[PBEsol] iron, slab cut parallel to the (110) plane, ca. 14 Å thick: electronic density of states near the Fermi level (within about 0.2 eV) = 1.047 states/eV per atom, spin polarization near the Fermi level = 25.51 %, largest single-site spin moment (m_max) = 2.438 μB
[PBE] RuTiGe, slab cut parallel to the (001) plane, thickness t ≈ 12 Å (ordered-cell indices), Ta substitution at the outermost Ti sites: electronic density of states near the Fermi level (within about 0.2 eV) = 0.601 states/eV per atom